Calculated properties

Crystal & System & Method & Remark & Result \\
\hline
V_O + 2 H near the a-SiO$_2$/a-InGaZnO$_4$ interface & 6.3 Å into the amorphous InGaZnO4 from interface 2 & HSE06 & one site in one model; an unsure charge correction; a lower structure may be missing; the passivant doesn't stay bonded at the defect; includes a wider rearrangement of the stack; its depth differs with its charge; not checked against measurements & total binding energy with respect to 2 isolated H atoms (positive = stable), Fermi level at the a-InGaZnO$_4$ valence band edge 10.81 eV; −ΔE for the capture of 2 free H atoms, E$_F$ at midgap of a-InGaZnO$_4$ 8.18 eV; total detachment energy of 2 H to free atoms, Fermi level at the conduction band edge of amorphous InGaZnO$_4$ 5.56 eV \\
V_O + 2 H near the a-HfO$_2$/a-SiO$_2$ interface & 5.5 Å into the amorphous HfO2 from interface 1 & HSE06 & one site in one model; a lower structure may be missing; not checked against measurements & energy required to remove 2 H as free atoms, with the charge staying at +2 5.64 eV \\
an O vacancy with added 2 H near the interface of HfO2 on GaN(0001) & 0.8 Å into the amorphous HfO2 from interface 1, the Ga face, (0001), of GaN against HfO2 & HSE06 & one site in one model; includes a wider rearrangement of the stack; not checked against measurements & energy required to remove 2 H as free atoms, with the charge staying at 0 4.82 eV; energy gained on binding 2 isolated hydrogen atoms, Fermi level at the CBM of GaN 4.82 eV \\
Ga vacancy with added 2 H near the interface of Al2O3 on As-terminated In0.5Ga0.5As(001) & 5.4 Å into the In0.5Ga0.5As from interface 1, the upper As-terminated (001) face of In0.5Ga0.5As against Al2O3 & r2SCAN & one site in one model; the defect moves or rebonds away from this site; not checked against measurements & energy required to remove 2 H as free atoms, with the charge staying at +1 4.67 eV; energy required to remove 2 H as free atoms, with the charge staying at 0 5.48 eV; binding energy of 2 H atoms with respect to free atoms, positive for bound, Fermi level at the In$_{0.5}$Ga$_{0.5}$As valence-band edge 5.07 eV; binding energy relative to 2 free H atoms (positive if bound), Fermi level at mid-gap of In$_{0.5}$Ga$_{0.5}$As 5.26 eV; energy gained on binding 2 isolated hydrogen atoms, Fermi level at the CBM of In$_{0.5}$Ga$_{0.5}$As 5.45 eV \\
O-vacancy–2H complex near the interface of an Al$_2$O$_3$ overlayer on GaN(0001) & 0.8 Å into the amorphous Al2O3 from interface 1, the Ga face, (0001), of GaN against Al2O3 & HSE06 & one site in one model; a lower structure may be missing; the passivant doesn't stay bonded at the defect; a nearby site is lower; a lower state of another sort isn't counted; not checked against measurements & binding energy of 2 H atoms with respect to free atoms, positive for bound, Fermi level at the GaN valence-band edge 6.63 eV \\
a Si vacancy with added 2 H near the interface of Si3N4 on Si(001) & 1.2 Å into the Si from interface 1 & HSE06 & one site in one model; includes a wider rearrangement of the stack; its rebonding leaves an atom further out short of a bond; not checked against measurements & energy required to remove 2 H as free atoms, with the charge staying at 0 6.50 eV; binding energy relative to 2 atomic H (positive if bound), E$_F$ = 0 at the Si VBM 6.50 eV \\